{"compound": "TaSn3TeS5Se2", "space_group": "Pm, #6", "method": "rev-vdW-DF2", "electronic density of states near the Fermi level (within about 0.4 eV) [states/eV per atom]": 0.234, "formation energy referenced to the Pm phases of TaSn3S6Se2 and TaSn3Te6Se2 [meV per atom]": 23.51}
{"compound": "TaTi4C5", "space_group": "I4/m, #87", "method": "HSE06", "electronic density of states near the Fermi level (within about 0.4 eV) [states/eV per atom]": 0.153}
{"compound": "TaMo3Ge7Si", "space_group": "Pm, #6", "system": "hafnium dopant on a molybdenum site (next to 9 Ge), 1 out of 6", "method": "HSEsol", "electronic density of states near the Fermi level (within about 0.4 eV) [states/eV per atom]": 0.264}
{"compound": "WPd3", "space_group": "I4/mmm, #139", "system": "lithium dopant on a palladium site (site 2 of 2), doped with 6.67% lithium", "method": "PBEsol", "electronic density of states near the Fermi level (within about 0.4 eV) [states/eV per atom]": 0.661}
{"compound": "C15 LaRh2", "space_group": "Fd-3m, #227", "system": "silver dopant on a rhodium site, 1 out of 16", "method": "HSE06", "remark": "doubtful: the average over energy may be far from the value at the Fermi level itself, and can even change the other way", "electronic density of states near the Fermi level (within about 0.4 eV) [states/eV per atom]": 0.433}
{"compound": "V5S8", "space_group": "C2/m, #12", "system": "manganese dopant on a vanadium site (site 3 of 3), 1 out of 10", "method": "PBEsol", "remark": "doubtful: the cells may be in different spin or electronic states, so their differences needn't come from the stated change", "electronic density of states near the Fermi level (within about 0.4 eV) [states/eV per atom]": 0.642}
{"compound": "Nb3V5Pd", "space_group": "Imm2, #44", "method": "BEEF-vdW", "electronic density of states near the Fermi level (within about 0.4 eV) [states/eV per atom]": 1.173, "formation energy referenced to the I4/mmm phases of Nb8Pd and V8Pd [meV per atom]": 47.97}
{"compound": "Ru2RhCoAl4", "space_group": "R3m, #160", "system": "nickel dopant on a ruthenium site (8-fold site), 1 out of 8", "method": "HSE06", "electronic density of states near the Fermi level (within about 0.4 eV) [states/eV per atom]": 0.201}
{"compound": "La6SnBi", "space_group": "P4/mmm, #123", "system": "magnesium dopant on a tin site, 1 out of 4", "method": "r²SCAN+SOC", "electronic density of states near the Fermi level (within about 0.4 eV) [states/eV per atom]": 1.194}
{"compound": "Ca3Mg7Ag4", "space_group": "C2/m", "method": "PBEsol", "electronic density of states near the Fermi level (within about 0.4 eV) [states/eV per atom]": 0.531}
{"compound": "Mn2Al3Ga3", "space_group": "C222, #21", "method": "HSE06", "electronic density of states near the Fermi level (within about 0.4 eV) [states/eV per atom]": 0.355, "spin polarization P close to the Fermi level [%]": -14.91, "largest on-site spin moment [μ_B]": 4.093}
{"compound": "Pt2Al3", "space_group": "P-3m1, #164", "system": "vanadium dopant on an aluminum site (11-fold site), 1 out of 27", "method": "r2SCAN", "electronic density of states near the Fermi level (within about 0.4 eV) [states/eV per atom]": 0.214, "spin polarization P close to the Fermi level [%]": 13.90}
{"compound": "Ba2AgIn7", "space_group": "C222, #21", "system": "zinc dopant on an indium site (site 1 of 5), 1 out of 21", "method": "r²SCAN+SOC", "electronic density of states near the Fermi level (within about 0.4 eV) [states/eV per atom]": 0.372}
{"compound": "Co2Ge", "space_group": "Pnma, #62", "method": "PBEsol", "electronic density of states near the Fermi level (within about 0.4 eV) [states/eV per atom]": 1.112, "spin polarization P close to the Fermi level [%]": -15.32, "largest on-site spin moment [μ_B]": 0.524}
{"compound": "Ti2AlO", "space_group": "P63/mmc, #194", "system": "neutral vacancy on the titanium sublattice, 32 atoms per supercell", "method": "SCAN+rVV10", "electronic density of states near the Fermi level (within about 0.4 eV) [states/eV per atom]": 0.572}
{"compound": "Zr5RuSb3", "space_group": "P63/mcm", "system": "neutral Ru vacancy, 36-atom cell", "method": "r²SCAN+SOC", "electronic density of states near the Fermi level (within about 0.4 eV) [states/eV per atom]": 0.668}
{"compound": "La2Rh3Au", "space_group": "R-3m", "system": "neutral Au vacancy, 24-atom cell", "method": "PBEsol", "electronic density of states near the Fermi level (within about 0.4 eV) [states/eV per atom]": 0.704}
{"compound": "Co2Ni6SiGe3", "space_group": "Pm, #6", "method": "PBEsol", "electronic density of states near the Fermi level (within about 0.4 eV) [states/eV per atom]": 0.625}
{"compound": "rock-salt ScS", "space_group": "Fm-3m", "system": "Sn substituting for Sc, 1 in 16", "method": "vdW-DF3-opt2", "electronic density of states near the Fermi level (within about 0.4 eV) [states/eV per atom]": 0.521}
{"compound": "Ca3Tl4Al2", "space_group": "C2/m, #12", "method": "PBEsol", "electronic density of states near the Fermi level (within about 0.4 eV) [states/eV per atom]": 0.419}
{"compound": "Mg3Y2CuAu", "space_group": "Amm2", "method": "r²SCAN+rVV10", "electronic density of states near the Fermi level (within about 0.4 eV) [states/eV per atom]": 0.587, "formation energy referenced to the Cmmm phases of Mg3Y2Cu2 and Mg3Y2Au2 [meV per atom]": -2.799}
{"compound": "Pt4S4Se3Te", "space_group": "P3m1, #156", "system": "gallium dopant on a platinum site (next to 6 Se), 1 out of 12", "method": "mTASK", "electronic density of states near the Fermi level (within about 0.4 eV) [states/eV per atom]": 0.148}
{"compound": "TiTa5Al2C4", "space_group": "P-3m1, #164", "system": "vanadium dopant on a tantalum site (site 2 of 3), 1 out of 20", "method": "r2SCAN", "electronic density of states near the Fermi level (within about 0.4 eV) [states/eV per atom]": 0.254}
{"compound": "SrYIr4", "space_group": "F-43m, #216", "system": "zirconium dopant on an yttrium site, 1 out of 4", "method": "PBEsol+SOC", "electronic density of states near the Fermi level (within about 0.4 eV) [states/eV per atom]": 0.799}